DFT (PBE) predicts that a Sb_Sn center (site 2 of 2) in VSn2 (space group Fddd, no. 70) (x_Sb = 12.5%) has a DOS within ~0.4 eV of E_F of 0.697 states/eV per atom. DFT (PBEsol) gives cubic YSn3 a DOS within ~0.4 eV of E_F of 0.489 states/eV per atom. rSCAN gives a V_S^× center (next to 1 Mo and 2 Zr) in ZrMoS4 (space group Pmma, no. 51) (24-atom supercell) a DOS within ~0.4 eV of E_F of 0.446 states/eV per atom. PBE+SOC predicts that a Sb_Si center in LaRu3Si2 (space group P6/mmm, no. 191) (x_Sb = 25%) (remark: doubtful: the average over energy may be far from the value at the Fermi level itself, and can even change the other way) has a DOS within ~0.4 eV of E_F of 0.820 states/eV per atom. DFT (PBEsol) gives an Ag_Al center in AlZn (space group P-6m2, no. 187) (substitution level 1/18) (remark: doubtful) a DOS within ~0.4 eV of E_F of 0.334 states/eV per atom. DFT (PBE) gives As substituting for Se (10-fold site) in a sheet of PdTa2S4Se2 (16.7% As) a DOS within ~0.4 eV of E_F of 0.262 states/eV per atom. DFT (PBEsol) gives a H_i^× center in palladium (Pd) (27-atom supercell) (remark: doubtful) a DOS within ~0.4 eV of E_F of 1.488 states/eV per atom. DFT (LDA) gives Sn substituting for Bi in CdGeBi2 (space group P-4m2) (6.25% Sn) a DOS within ~0.4 eV of E_F of 0.446 states/eV per atom.